Computed values

DFT (r2SCAN) gives GaPt₂Mg₈ (space group C2/m) a color coordinate L* of 89, a CIELAB a* of -1, a yellowness (b*) of 5 and a CIE 1976 a,b chroma of 5.
DFT (r2SCAN) predicts that Au₃AgY₂ (space group P4mm) has a C_abs/V of a small sphere in water (400–700 nm) of 17 μm²/μm³ and a C_abs/V of a small sphere in water (700–1350 nm) of 6.2 μm²/μm³.